Simulation summary

monoclinic RbLi3Np2S6 (No. 12); r²SCAN+rVV10; distance to the next valence band of its spin 0.03 eV
monoclinic RbCu2(SO4)2(OH)·H2O (No. 8); r²SCAN; distance to the next valence band of its spin 0.30 eV
monoclinic RbK2VF6 (No. 14); r²SCAN+U; distance to the next valence band of its spin 0.00 eV
tetragonal LiCuPdCl6 (No. 102); r²SCAN; distance to the next valence band of its spin 0.00 eV
monoclinic Ca2PbCoCl8 (No. 10); r²SCAN+U+rVV10; distance to the next valence band of its spin 0.16 eV
monoclinic Cs2VBr4F2 (No. 12); r²SCAN+U+rVV10; distance to the next valence band of its spin 0.00 eV
Tl3CoBr5 (I4/mcm); r²SCAN+U+rVV10; distance to the next valence band of its spin 0.00 eV
triclinic C14H20Co3N22O10 (No. 2); r²SCAN+rVV10; distance to the next valence band of its spin 0.10 eV; distance to the valence top of the other spin 0.19 eV
tetragonal K2UWO6 (No. 139); r²SCAN+U; distance to the next valence band of its spin 0.75 eV
monoclinic CuZn2SeO6 (No. 15); r²SCAN; distance to the next valence band of its spin 0.01 eV
rhombohedral Ba3FeUS6 (No. 167); r²SCAN+rVV10; distance to the next valence band of its spin 0.00 eV
triclinic C8H12CuN18O6 (No. 2); r²SCAN+rVV10; distance to the next valence band of its spin 0.43 eV; distance to the valence top of the other spin 0.25 eV
monoclinic RaIrCl6 (No. 15); r²SCAN+rVV10; distance to the next valence band of its spin 0.00 eV
tetragonal Ti4O5 (No. 87); r²SCAN+U; distance to the next valence band of its spin 0.05 eV
Rb2LiNpS4 (P2/m); r²SCAN+rVV10; distance to the next valence band of its spin 0.38 eV
orthorhombic CaMn2AsN (No. 63); r²SCAN; distance to the next valence band of its spin 0.05 eV